We ran scalar-relativistic r2SCAN on the vanadium–gold neutral-atom pair in isolation (lowest-energy electronic solution found, classical scattering integral over the repulsive part of the pair potential, V impact on Au at rest, energy as E_lab) (remark: not checked against measurements) and found that its nuclear stopping cross section (at 126 eV) is 178 eV Å², its nuclear stopping cross section (at 378 eV) is 342 eV Å², its nuclear stopping cross section (at 1259 eV) is 648 eV Å² and its nuclear stopping cross section (at 3776 eV) is 1060 eV Å².

We ran scalar-relativistic r2SCAN on an isolated pair of neutral Cu and Pt atoms (lowest electronic state found, classical scattering by the repulsive part of the potential, Cu striking Pt at rest, by laboratory energy) (remark: not checked against measurements) and found that its nuclear stopping cross section (at 133 eV) is 214 eV Å², its nuclear stopping cross section (at 398 eV) is 418 eV Å², its nuclear stopping cross section (at 1326 eV) is 801 eV Å² and its nuclear stopping cross section (at 3977 eV) is 1360 eV Å².

We ran scalar-relativistic r2SCAN on an isolated pair of neutral S and Tl atoms (lowest electronic state found, classical scattering by the repulsive part of the potential, S striking Tl at rest, by laboratory energy) (remark: not checked against measurements) and found that its nuclear stopping cross section (at 116 eV) is 118 eV Å², its nuclear stopping cross section (at 347 eV) is 219 eV Å², its nuclear stopping cross section (at 1157 eV) is 397 eV Å² and its nuclear stopping cross section (at 3471 eV) is 605 eV Å².

When an isolated pair of neutral Br and Tl atoms (lowest electronic state found, classical scattering by the repulsive part of the potential, Tl striking Br at rest, by laboratory energy) is calculated with scalar-relativistic r2SCAN (remark: not checked against measurements), the nuclear stopping cross section (at 356 eV) is 751 eV Å², the nuclear stopping cross section (at 1067 eV) is 1450 eV Å², the nuclear stopping cross section (at 3558 eV) is 2770 eV Å² and the nuclear stopping cross section (at 10673 eV) is 4550 eV Å².